First-principles data

At the GGA-PBEsol level, a neutral Mg vacancy defect in perovskite potassium magnesium hydride (40 atoms per supercell) shows an average displacement of first-nearest-neighbor atoms away from the defect site of 0.125 Å and a max. displacement of host atoms of 0.125 Å.
At the r²SCAN level, neutral Al on the Cu site in Al$_4$CuTi (space group Cmmm) (24 atoms per supercell) shows an average displacement of first-nearest-neighbor atoms away from the defect site of 0.040 Å and a max. displacement of host atoms of 0.077 Å.